Compound	Space group	Functional	Result
Rb2KInCl4	#10	r²SCAN+rVV10	field gradient Vzz (K) 0.41 ×10²¹ V/m²; field gradient's asymmetry (K) 0.04; quadrupole coupling size (K) 0.593 MHz; highest NQR line (K) 0.297 MHz; field gradient Vzz (In) 0.53 ×10²¹ V/m²; field gradient's asymmetry (In) 0.96
V4Ru4Rh5	I4/m	r²SCAN	field gradient Vzz (V) -0.80 ×10²¹ V/m²; field gradient's asymmetry (V) 0.34; quadrupole coupling size (V) 1.00 MHz; highest NQR line (V) 0.213 MHz; field gradient Vzz (Ru) -2.07 ×10²¹ V/m²; field gradient's asymmetry (Ru) 0.94
Mg2ZrZn	#47	r²SCAN	field gradient Vzz (Zr) -5.27 ×10²¹ V/m²; field gradient's asymmetry (Zr) 0.93; quadrupole coupling size (Zr) 22.4 MHz; highest NQR line (Zr) 6.00 MHz; field gradient Vzz (Zn) -4.17 ×10²¹ V/m²; field gradient's asymmetry (Zn) 0.90
LuGa(BO3)2	#148	r²SCAN	field gradient Vzz (Lu) -14.6 ×10²¹ V/m²; field gradient's asymmetry (Lu) 0.00; quadrupole coupling size (Lu) 1231 MHz; highest NQR line (Lu) 264 MHz; field gradient Vzz (Ga) -0.83 ×10²¹ V/m²; field gradient's asymmetry (Ga) 0.00
Ba2PdPt3Sb4	#115	r²SCAN	field gradient Vzz (Ba) 1.40 ×10²¹ V/m²; field gradient's asymmetry (Ba) 0.81; quadrupole coupling size (Ba) 8.01 MHz; highest NQR line (Ba) 4.42 MHz
Sr2Rh4ZnSb3	#115	r²SCAN	field gradient Vzz (Sr) 0.95 ×10²¹ V/m²; field gradient's asymmetry (Sr) 0.87; quadrupole coupling size (Sr) 6.98 MHz; highest NQR line (Sr) 1.09 MHz; field gradient Vzz (Zn) 2.16 ×10²¹ V/m²; field gradient's asymmetry (Zn) 0.00
Cs2K2TiO4	#121	r²SCAN+rVV10	field gradient Vzz (O) 0.64 ×10²¹ V/m²; field gradient's asymmetry (O) 0.63; quadrupole coupling size (O) 0.398 MHz; highest NQR line (O) 0.112 MHz
Sc4Pd2Cu	#166	r²SCAN	field gradient Vzz (Pd) 0.47 ×10²¹ V/m²; field gradient's asymmetry (Pd) 0.00; quadrupole coupling size (Pd) 7.44 MHz; highest NQR line (Pd) 2.23 MHz; field gradient Vzz (Cu) 0.22 ×10²¹ V/m²; field gradient's asymmetry (Cu) 0.00
Cs4YF7	C2/m	r²SCAN	field gradient Vzz (Y) 8.60 ×10²¹ V/m²; field gradient's asymmetry (Y) 0.37
Sn3GeSe4	Pmn21	r²SCAN+rVV10	field gradient Vzz (Ge) -4.75 ×10²¹ V/m²; field gradient's asymmetry (Ge) 0.91; quadrupole coupling size (Ge) 22.5 MHz; highest NQR line (Ge) 3.49 MHz
Zr4Zn2S	#12	r²SCAN	field gradient Vzz (Zn) -1.85 ×10²¹ V/m²; field gradient's asymmetry (Zn) 0.76; quadrupole coupling size (Zn) 5.44 MHz; highest NQR line (Zn) 1.50 MHz; field gradient Vzz (S) 0.51 ×10²¹ V/m²; field gradient's asymmetry (S) 0.78
SrAg3Si	#129	r²SCAN	field gradient Vzz (Sr) 0.77 ×10²¹ V/m²; field gradient's asymmetry (Sr) 0.00; quadrupole coupling size (Sr) 5.65 MHz; highest NQR line (Sr) 0.942 MHz; field gradient Vzz (Si) 1.62 ×10²¹ V/m²; field gradient's asymmetry (Si) 0.00
LaSbO4 (lanthanum orthoantimonate)	#88	r²SCAN	field gradient Vzz (La) -2.58 ×10²¹ V/m²; field gradient's asymmetry (La) 0.00; quadrupole coupling size (La) 12.9 MHz; highest NQR line (La) 2.75 MHz; field gradient Vzz (Sb) 7.03 ×10²¹ V/m²; field gradient's asymmetry (Sb) 0.00
TaV2Ge6	C222	r²SCAN	field gradient Vzz (Ta) 2.79 ×10²¹ V/m²; field gradient's asymmetry (Ta) 0.82; quadrupole coupling size (Ta) 214 MHz; highest NQR line (Ta) 42.5 MHz; field gradient Vzz (V) 1.20 ×10²¹ V/m²; field gradient's asymmetry (V) 0.51
Ba2UOsO8	#2	r²SCAN	field gradient Vzz (Ba) -10.6 ×10²¹ V/m²; field gradient's asymmetry (Ba) 0.15; quadrupole coupling size (Ba) 60.7 MHz; highest NQR line (Ba) 30.5 MHz
Ca2Mg3Au2Al	#8	r²SCAN	field gradient Vzz (Al) 0.97 ×10²¹ V/m²; field gradient's asymmetry (Al) 0.71; quadrupole coupling size (Al) 3.45 MHz; highest NQR line (Al) 0.958 MHz
La4SbAsTe2	#10	r²SCAN+rVV10	field gradient Vzz (Sb) 1.52 ×10²¹ V/m²; field gradient's asymmetry (Sb) 0.01; quadrupole coupling size (Sb) 19.9 MHz; highest NQR line (Sb) 5.98 MHz; field gradient Vzz (As) 0.96 ×10²¹ V/m²; field gradient's asymmetry (As) 0.30
LaScZn3	#63	r²SCAN	field gradient Vzz (La) 13.0 ×10²¹ V/m²; field gradient's asymmetry (La) 0.06; quadrupole coupling size (La) 64.6 MHz; highest NQR line (La) 13.8 MHz; field gradient Vzz (Sc) 1.21 ×10²¹ V/m²; field gradient's asymmetry (Sc) 0.42
LaRuGa	#62	r²SCAN	field gradient Vzz (La) 6.21 ×10²¹ V/m²; field gradient's asymmetry (La) 0.96; quadrupole coupling size (La) 30.9 MHz; highest NQR line (La) 5.96 MHz; field gradient Vzz (Ru) -7.42 ×10²¹ V/m²; field gradient's asymmetry (Ru) 0.35
TiVC	#156	r²SCAN	field gradient Vzz (Ti) 0.00 ×10²¹ V/m²; field gradient Vzz (V) -1.20 ×10²¹ V/m²; field gradient's asymmetry (V) 0.00; quadrupole coupling size (V) 1.51 MHz; highest NQR line (V) 0.325 MHz; field gradient Vzz (C) 0.08 ×10²¹ V/m²
TiNbPd2	P4/mmm	r²SCAN	field gradient Vzz (Nb) -0.69 ×10²¹ V/m²; field gradient's asymmetry (Nb) 0.00; quadrupole coupling size (Nb) 5.35 MHz; highest NQR line (Nb) 0.891 MHz; field gradient Vzz (Pd) -0.39 ×10²¹ V/m²; field gradient's asymmetry (Pd) 0.00
ordered LaMg0.5Zn0.5	#123	r²SCAN	field gradient Vzz (La) 1.15 ×10²¹ V/m²; field gradient's asymmetry (La) 0.00; quadrupole coupling size (La) 5.75 MHz; highest NQR line (La) 1.23 MHz; field gradient Vzz (Mg) 0.23 ×10²¹ V/m²; field gradient's asymmetry (Mg) 0.00
YZn3Si	#107	r²SCAN	field gradient Vzz (Y) 4.12 ×10²¹ V/m²; field gradient's asymmetry (Y) 0.00; field gradient Vzz (Si) 0.45 ×10²¹ V/m²; field gradient's asymmetry (Si) 0.00
La2RhGa	#11	r²SCAN	field gradient Vzz (Rh) -13.2 ×10²¹ V/m²; field gradient's asymmetry (Rh) 0.56; field gradient Vzz (Ga) 5.47 ×10²¹ V/m²; field gradient's asymmetry (Ga) 0.26; quadrupole coupling size (Ga) 22.6 MHz; highest NQR line (Ga) 11.4 MHz